Crystal & Symmetry & Functional & Result \\
\hline
C3 N1 Se4 Y8 & R$\bar{3}$m & r2SCAN meta-GGA & 400–700 nm absorption cross section per volume of a sphere in water in the small-particle limit 11 μm²/μm³; 700–1350 nm absorption cross section per volume of a sphere in water in the small-particle limit 2.9 μm²/μm³ \\
Al2 Cu1 Rh3 & P4/mmm & r2SCAN meta-GGA & heat of formation -0.79 eV per atom \\
F8 Ga1 Rb1 Sn2 & P$\bar{1}$ & r²SCAN+rVV10 & Sn 5s orbital occupancy per atom 1.7; mean energy of the filled tin 5s states measured from the valence band edge -3.37 eV; Sn 5p orbital occupancy per atom 0.9; mean energy of the filled tin 5p states measured from the valence band edge -3.68 eV; F 2p orbital occupancy per atom 5.6; mean energy of the filled fluorine 2p states measured from the valence band edge -4.19 eV \\
Cu4 Sc5 Zn1 & P4/mmm & r2SCAN meta-GGA & 400–700 nm absorption cross section per volume of a sphere in water in the small-particle limit 24 μm²/μm³; 700–1350 nm absorption cross section per volume of a sphere in water in the small-particle limit 10 μm²/μm³ \\